According to DFT-PBEsol, Co diffusion along the coincidence interface of Cu(111) with Ta-terminated trigonal Ta2N(0001) (surface cell ratio 13:9, misorientation 13.9°, ε1 = -1.2% and ε2 = -1.2% in Ta2N) (remark: the same calculation in r2SCAN missed its lab check; an idealized interface) has a migration energy of the Co–vacancy pair on Cu sites along [-101] of 1.43 eV and a migration energy of the Co–vacancy pair on Cu sites along [1-21] of 1.43 eV.